DFT (r2SCAN) run on ordered ZrGe0.5Si0.5Se (001) (P-4m2, tetragonal) (remark: on (001), nearest to Se and Zr) finished: ΔE‡_diss from H2(g) (r²SCAN) = 1.98 eV, transition-state energy ETS for dissociative adsorption of H2 (r²SCAN) = 1.98 eV, r2SCAN final-state (FS) energy of H2 split into neighbouring adsorbates = 1.72 eV
DFT (r2SCAN) run on ordered ZnSn0.5Si0.5As2 (102) (I-42m, tetragonal) (remark: on (102), next to As and Sn) finished: ΔE‡_diss from H2(g) (r²SCAN) = 0.43 eV, transition-state energy ETS for dissociative adsorption of H2 (r²SCAN) = 0.43 eV, r2SCAN final-state (FS) energy of H2 split into neighbouring adsorbates = -0.32 eV
DFT (r2SCAN) run on C4 Zr5 (0001) (R-3m, rhombohedral) (remark: on (0001), with the saddle 0.09 eV below the gas) finished: ΔE‡_diss from H2(g) (r²SCAN) = 0 eV
DFT (r2SCAN) run on Ga8 Pd3 Tb3 (100) (Imm2, orthorhombic) (remark: on (100), with the saddle 0.04 eV below the gas) finished: ΔE‡_diss from H2(g) (r²SCAN) = 0 eV
DFT (r2SCAN) run on Ba3 O3 Pb2 (001) (I4/mmm, tetragonal) (remark: on the BaO side of (001), next to Ba and O) finished: ΔE‡_diss from H2(g) (r²SCAN) = 0.07 eV, DFT-r2SCAN reaction barrier for H2 dissociation from the adsorbed molecular precursor = 0.16 eV, transition-state energy ETS for dissociative adsorption of H2 (r²SCAN) = 0.07 eV, r2SCAN final-state (FS) energy of H2 split into neighbouring adsorbates = -0.01 eV
DFT (r2SCAN) run on orthorhombic LaInO3 (100) (Pnma, orthorhombic) (remark: on (100), next to La and O) finished: ΔE‡_diss from H2(g) (r²SCAN) = 0.23 eV, DFT-r2SCAN reaction barrier for H2 dissociation from the adsorbed molecular precursor = 0.36 eV, transition-state energy ETS for dissociative adsorption of H2 (r²SCAN) = 0.23 eV
DFT (r2SCAN) run on ZrRuTe (F-43m), (110) surface (remark: on (110), with the saddle 0.18 eV below the gas) finished: ΔE‡_diss from H2(g) (r²SCAN) = 0 eV
DFT (r2SCAN) run on Nb5 Sb1 Se3 (10-1) (Cm, monoclinic) (remark: on the second side of (10−1), next to Nb) finished: ΔE‡_diss from H2(g) (r²SCAN) = 0.06 eV, DFT-r2SCAN reaction barrier for H2 dissociation from the adsorbed molecular precursor = 0.42 eV, transition-state energy ETS for dissociative adsorption of H2 (r²SCAN) = 0.06 eV, r2SCAN final-state (FS) energy of H2 split into neighbouring adsorbates = 0.04 eV
DFT (r2SCAN) run on C6 Mg1 Ta3 Zr2 (131) (C2/m, monoclinic) (remark: on (131), next to C and Zr) finished: ΔE‡_diss from H2(g) (r²SCAN) = 0.33 eV, DFT-r2SCAN reaction barrier for H2 dissociation from the adsorbed molecular precursor = 0.50 eV, transition-state energy ETS for dissociative adsorption of H2 (r²SCAN) = 0.33 eV, r2SCAN final-state (FS) energy of H2 split into neighbouring adsorbates = 0.10 eV
DFT (r2SCAN) run on Au2 Pd1 Zr1 (001) (Pmmn, orthorhombic) (remark: on (001), nearest to Zr) finished: ΔE‡_diss from H2(g) (r²SCAN) = 0.09 eV, DFT-r2SCAN reaction barrier for H2 dissociation from the adsorbed molecular precursor = 0.42 eV, transition-state energy ETS for dissociative adsorption of H2 (r²SCAN) = 0.09 eV
DFT (r2SCAN) run on Cu2 Ge1 Ni2 Zn3 (01-18) (R-3m, rhombohedral) (remark: on (01−18), nearest to Ni) finished: ΔE‡_diss from H2(g) (r²SCAN) = 0.08 eV
DFT (r2SCAN) run on Cu3AsSe2S2 (C2), (101) surface (remark: on (101), next to Cu and Se) finished: ΔE‡_diss from H2(g) (r²SCAN) = 0.99 eV, transition-state energy ETS for dissociative adsorption of H2 (r²SCAN) = 0.99 eV
DFT (r2SCAN) run on N2 Si1 Sr1 (100) (P2_1/c, monoclinic) (remark: on (100), next to N and Sr) finished: ΔE‡_diss from H2(g) (r²SCAN) = 0.04 eV, DFT-r2SCAN reaction barrier for H2 dissociation from the adsorbed molecular precursor = 0.13 eV, transition-state energy ETS for dissociative adsorption of H2 (r²SCAN) = 0.04 eV, r2SCAN final-state (FS) energy of H2 split into neighbouring adsorbates = -0.27 eV
DFT (r2SCAN) run on B1 Hf1 In1 (0001) (P-3m1, trigonal) (remark: on (0001), next to In) finished: ΔE‡_diss from H2(g) (r²SCAN) = 1.44 eV, transition-state energy ETS for dissociative adsorption of H2 (r²SCAN) = 1.44 eV, r2SCAN final-state (FS) energy of H2 split into neighbouring adsorbates = 0.68 eV
DFT (r2SCAN) run on KLiTa4Te3 (Cmcm), (010) surface (remark: on the K side of (010), nearest to Li and Te) finished: ΔE‡_diss from H2(g) (r²SCAN) = 1.89 eV, r2SCAN final-state (FS) energy of H2 split into neighbouring adsorbates = 1.85 eV, transition-state energy ETS for dissociative adsorption of H2 (r²SCAN) = 1.89 eV
DFT (r2SCAN) run on Bi1 Ge4 Te5 (112) (Immm, orthorhombic) (remark: on the Bi side of (112), next to Ge) finished: ΔE‡_diss from H2(g) (r²SCAN) = 0.7 eV, transition-state energy ETS for dissociative adsorption of H2 (r²SCAN) = 0.70 eV
DFT (r2SCAN) run on Al3 Cu3 Ni2 (01-18) (R-3m, rhombohedral) (remark: on (01−18), nearest to Ni) finished: ΔE‡_diss from H2(g) (r²SCAN) = 0.18 eV
DFT (r2SCAN) run on MoGeSi (Cmcm), (001) surface (remark: on (001), with the saddle 0.36 eV below the gas) finished: ΔE‡_diss from H2(g) (r²SCAN) = 0 eV
DFT (r2SCAN) run on Cu1 Ge2 Ir1 (010) (Pnnm, orthorhombic) (remark: on (010), nearest to Ir) finished: ΔE‡_diss from H2(g) (r²SCAN) = 0.33 eV, transition-state energy ETS for dissociative adsorption of H2 (r²SCAN) = 0.33 eV
DFT (r2SCAN) run on LiNiSn (P63/mmc), (11-20) surface (remark: on (11−20), nearest to Ni) finished: ΔE‡_diss from H2(g) (r²SCAN) = 0.19 eV
DFT (r2SCAN) run on Bi6TaO12 (R-3), (11-20) surface (remark: on (11−20), nearest to O) finished: ΔE‡_diss from H2(g) (r²SCAN) = 0.7 eV, transition-state energy ETS for dissociative adsorption of H2 (r²SCAN) = 0.70 eV
the study of a molecule's splitting in DFT (r2SCAN, on a path from the gas that only a learned potential relaxed) run on Ca4(CN2)N2 (P2/m), (11-2) surface (remark: on (11−2)) finished: ΔE‡_diss from H2(g) (r²SCAN) = 0 eV
DFT (r2SCAN) run on half-Heusler TiIrAs (F-43m), (110) surface (remark: on (110), with the saddle 0.26 eV below the gas) finished: ΔE‡_diss from H2(g) (r²SCAN) = 0 eV
DFT (r2SCAN) run on Ga2 In3 Li3 Nb4 O8 (0001) (P3, trigonal) (remark: on the In side of (0001), next to In) finished: ΔE‡_diss from H2(g) (r²SCAN) = 1.6 eV, r2SCAN final-state (FS) energy of H2 split into neighbouring adsorbates = 1.34 eV, transition-state energy ETS for dissociative adsorption of H2 (r²SCAN) = 1.60 eV
DFT (r2SCAN) run on HfAsS (P4/nmm), (211) surface (remark: on (211), nearest to As and Hf) finished: ΔE‡_diss from H2(g) (r²SCAN) = 0.16 eV, DFT-r2SCAN reaction barrier for H2 dissociation from the adsorbed molecular precursor = 0.39 eV, transition-state energy ETS for dissociative adsorption of H2 (r²SCAN) = 0.16 eV
DFT (r2SCAN) run on chalcopyrite CuBS2 (110) (remark: on (110), next to B and S) finished: ΔE‡_diss from H2(g) (r²SCAN) = 1.2 eV, transition-state energy ETS for dissociative adsorption of H2 (r²SCAN) = 1.20 eV, r2SCAN final-state (FS) energy of H2 split into neighbouring adsorbates = -0.20 eV
DFT (r2SCAN) run on rock-salt ZrAs (100) (remark: on (100), next to Zr) finished: ΔE‡_diss from H2(g) (r²SCAN) = 1.22 eV, DFT-r2SCAN reaction barrier for H2 dissociation from the adsorbed molecular precursor = 1.40 eV, transition-state energy ETS for dissociative adsorption of H2 (r²SCAN) = 1.22 eV, r2SCAN final-state (FS) energy of H2 split into neighbouring adsorbates = 1.09 eV
DFT (r2SCAN) run on As1 Pd6 S1 (111) (P2_1/m, monoclinic) (remark: on (111), next to Pd) finished: ΔE‡_diss from H2(g) (r²SCAN) = 0.18 eV, transition-state energy ETS for dissociative adsorption of H2 (r²SCAN) = 0.18 eV, r2SCAN final-state (FS) energy of H2 split into neighbouring adsorbates = -0.29 eV
DFT (r2SCAN) run on Mg3 Ni2 (100) (P2_1/m, monoclinic) (remark: on (100), next to Mg and Ni) finished: ΔE‡_diss from H2(g) (r²SCAN) = 0.32 eV, transition-state energy ETS for dissociative adsorption of H2 (r²SCAN) = 0.32 eV, r2SCAN final-state (FS) energy of H2 split into neighbouring adsorbates = -1.06 eV
DFT (r2SCAN) run on Ga1 Rh12 Sb11 Se12 (10-11) (P3, trigonal) (remark: on the GaSb2Se3 side of (10−11), with the saddle 0.73 eV below the gas) finished: ΔE‡_diss from H2(g) (r²SCAN) = 0 eV
DFT (r2SCAN) run on Hf3In2N2 (R-3m), (0001) surface (remark: on (0001), next to In) finished: ΔE‡_diss from H2(g) (r²SCAN) = 1.08 eV, transition-state energy ETS for dissociative adsorption of H2 (r²SCAN) = 1.08 eV, r2SCAN final-state (FS) energy of H2 split into neighbouring adsorbates = 0.33 eV
DFT (r2SCAN) run on As4 Sc3 Ti1 (11-20) (R-3m, rhombohedral) (remark: on (11−20), with the saddle 0.04 eV below the gas) finished: ΔE‡_diss from H2(g) (r²SCAN) = 0 eV